GGA-PBEsol predicts that cubic cobalt disilicide (Fm-3m, #225) (with the lattice vectors of RuSi2) has a near-Fermi-level density of states (DOS, window half-width ≈ 0.2 eV) of 0.508 states/eV per atom, a Fermi velocity averaged over the Fermi surface of 5.659 10⁵ m/s and a maximum site-projected spin moment of 0.000 μB.

GGA-PBEsol gives tetragonal Cd2Cu2N (P4/mmm, #123) a near-Fermi-level density of states (DOS, window half-width ≈ 0.2 eV) of 0.356 states/eV per atom.

GGA-PBE predicts that hexagonal AlTa (P-6m2, #187) has a near-Fermi-level density of states (DOS, window half-width ≈ 0.2 eV) of 0.487 states/eV per atom and a Fermi velocity averaged over the Fermi surface of 5.885 10⁵ m/s.

r2SCAN+rVV10 gives AuMnAs (P4/nmm) (on the lattice of CuMnAs) (remark: doubtful) a near-Fermi-level density of states (DOS, window half-width ≈ 0.2 eV) of 0.223 states/eV per atom.

LDA predicts that CuTiPSb (P3m1) (at 2 GPa) has a near-Fermi-level density of states (DOS, window half-width ≈ 0.2 eV) of 0.400 states/eV per atom and a Fermi velocity averaged over the Fermi surface of 5.542 10⁵ m/s.

GGA-PBEsol predicts that 4H-gold has a near-Fermi-level density of states (DOS, window half-width ≈ 0.2 eV) of 0.295 states/eV per atom and a Fermi velocity averaged over the Fermi surface of 12.91 10⁵ m/s.

revPBE predicts that a two-dimensional crystal of Hf3Se8V (-1.6% equibiaxial in-plane strain) (remark: doubtful: the average over energy may be far from the value at the Fermi level itself, and can even change the other way) has a near-Fermi-level density of states (DOS, window half-width ≈ 0.2 eV) of 0.431 states/eV per atom.

GGA-PBEsol predicts that hexagonal Co3Ge2Mo3Si (P-6, #174) has a near-Fermi-level density of states (DOS, window half-width ≈ 0.2 eV) of 1.293 states/eV per atom.

GGA-PBEsol predicts that orthorhombic HfO4W (Cmmm, #65) has a near-Fermi-level density of states (DOS, window half-width ≈ 0.2 eV) of 0.699 states/eV per atom.

PW91 gives orthorhombic HfNbSi2 (Pmmm, #47) a near-Fermi-level density of states (DOS, window half-width ≈ 0.2 eV) of 0.544 states/eV per atom and a Fermi velocity averaged over the Fermi surface of 5.303 10⁵ m/s.

GFN1-xTB (tight binding) predicts that rhombohedral ordered Si2.5Sn0.5C2 (R3m, #160) (at 15 GPa) has a near-Fermi-level density of states (DOS, window half-width ≈ 0.2 eV) of 0.308 states/eV per atom.

GGA-PBE gives cubic MnPd (Pm-3m, #221) (with the lattice vectors of NiMn) a near-Fermi-level density of states (DOS, window half-width ≈ 0.2 eV) of 0.652 states/eV per atom, a Fermi velocity averaged over the Fermi surface of 5.152 10⁵ m/s, a spin polarization around the Fermi energy of -44.96 % and a maximum site-projected spin moment of 3.613 μB. Experiment gives unstrained MnPd (P4/mmm) an ordered moment of 4.4 μB (for Mn, neutron diffraction).